Crystal; Case; Functional; Remark; Result
near-interface Mg_Al in an a-Al2O3/a-InGaZnO4 stack; a-Al2O3 side, 0.5 Å from interface 2, site with 4 O nearest neighbors; HSE06; one site in one model; "total spin magnetization in charge state -1 0.00 μ_B; distance from the Mg atom to its nearest bonded neighbor, O, in the -1 charge state 1.868 angstrom; net atomic charge on the Mg atom from IAO population analysis, charge state -1 1.68 e"
Se_N substitutional at an N dangling-bond site with two Si and one Ga neighbour, near a Si3N4/polar-face GaN interface; Ga-face (0001) GaN/a-Si3N4 interface 1, 1.4 Å into the Si3N4; HSE06; one site in one model; "total spin magnetization in charge state 0 0.00 μ_B; distance from the Se atom to its nearest bonded neighbor, Si, in the 0 charge state 2.298 angstrom; net atomic charge on the Se atom from IAO population analysis, charge state 0 -0.10 e"
Al vacancy close to the SiO2/Al0.25Ga0.75N interface for the two polar orientations of Al0.25Ga0.75N; 3.9 Å into Al0.25Ga0.75N from interface 2, N-face Al0.25Ga0.75N (000-1) / SiO2, 4-fold N coordination; HSE06; "one site in one model; a broken-symmetry spin state"; "total spin magnetization in charge state +1 0.00 μ_B; minimum nitrogen–nitrogen separation across the vacancy in the +1 charge state 3.61 angstrom; maximum on-site spin moment from Hirshfeld partitioning, on N, charge state +1 -0.77 μ_B"
C dangling bond (backed by three C, a C on a Si site of the top layer) with added SH near the interface of SiO2 on the polar faces of 4H-SiC (model 4); 1.1 Å into the 4H-SiC from its (0001) silicon-face interface with SiO2 (interface 1); HSE06; "one site in one model; its depth differs with its charge"; total spin magnetization in charge state 0 0.00 μ_B
an As vacancy with added F near the interface of Al2O3 on cation-terminated In0.5Ga0.5As(001); 7.9 Å into the In0.5Ga0.5As from interface 1, the upper cation-terminated (001) face of In0.5Ga0.5As against Al2O3; HSE06; one site in one model; "total spin magnetization in charge state 0 0.00 μ_B; distance from the F atom to its nearest bonded neighbor, Ga, in the 0 charge state 2.058 angstrom; net atomic charge on the F atom from IAO population analysis, charge state 0 -0.51 e"
O vacancy close to the GaN(0001)/HfO2 interface; amorphous HfO2 on GaN(000-1) (N face), interface no. 2, 2.1 Å from the interface into the HfO2, site with 3 Hf nearest neighbours; HSE06; one site in one model; "total spin magnetization in charge state +2 0.00 μ_B; minimum hafnium–hafnium separation across the vacancy in the +2 charge state 3.62 angstrom"
near-interfacial V_Si center in a SiO2-on-Si(111) stack; Si side of interface 2, 4.7 Å in, site bound to 4 Si; HSE06; one site in one model; "total spin magnetization in charge state -2 0.00 μ_B; minimum silicon–silicon separation across the vacancy in the -2 charge state 2.57 angstrom"
N on O's site with added H near the interface of amorphous Al2O3 on β-Ga2O3(-201); 3.3 Å into the β-Ga2O3 from interface 1; HSE06; one site in one model; total spin magnetization in charge state +2 0.00 μ_B
interstitial O near the interface of amorphous SiO2 on amorphous InGaZnO4 (model 2); 1.1 Å into the amorphous SiO2 from interface 2, bonded to 1 In + 1 O at charge +1, bonded to 3 In at charge -2; HSE06; "one site in one model; the defect moves or rebonds away from this site"; "total spin magnetization in charge state 0 0.00 μ_B; distance from the O atom to its nearest bonded neighbor, Zn, in the 0 charge state 1.894 angstrom; net atomic charge on the O atom from IAO population analysis, charge state 0 -0.97 e"
a C dangling bond (backed by three Si) with added Cl near the interface of Al2O3 on 4H-SiC(0001); 1.1 Å into the 4H-SiC from interface 2, the C face, (000-1), of 4H-SiC against Al2O3; HSE06; "one site in one model; the passivant doesn't stay bonded at the defect; the defect moves or rebonds away from this site; its depth differs with its charge"; "total spin magnetization in charge state -1 1 μ_B; distance from the Cl atom to its nearest bonded neighbor, Al, in the -1 charge state 2.287 angstrom; net atomic charge on the Cl atom from IAO population analysis, charge state -1 -0.08 e; maximum on-site spin moment from Hirshfeld partitioning, on C, charge state -1 0.58 μ_B"
(V_N + H) near the interface of GaN(0001) with overlying Al2O3; Ga-face GaN(0001)/Al2O3, interface no. 1, 4.1 Å on the GaN side; HSE06; one site in one model; "total spin magnetization in charge state 0 0.00 μ_B; distance from the H atom to its nearest bonded neighbor, Ga, in the 0 charge state 1.685 angstrom; net atomic charge on the H atom from IAO population analysis, charge state 0 -0.18 e"
(V_O + 2H) defect near the interface of SiO2 with the GaN(1-100) substrate; d_int = 0.7 Å (in a-SiO2, from interface #1); HSE06; one site in one model; total spin magnetization in charge state +2 0.00 μ_B
O_i near the o-Hf0.5Zr0.5O2(100)/a-Al2O3 interface; 4.4 Å from interface 1 in a-Al2O3, bonded to 3 Al for q = 0 and to 3 Al for q = -2; HSE06; "one site in one model; its depth differs with its charge"; "total spin magnetization in charge state -2 0.00 μ_B; distance from the O atom to its nearest bonded neighbor, Al, in the -2 charge state 1.726 angstrom; net atomic charge on the O atom from IAO population analysis, charge state -2 -0.93 e"